r²SCAN+rVV10 predicts that C₈H₇BrO [Cc, no. 9] has a mean Bader basin volume (C) of 10.0 Å³, a mean Bader basin volume (H) of 6.3 Å³, a mean Bader basin volume (O) of 18.4 Å³ and a mean Bader basin volume (Br) of 36.9 Å³.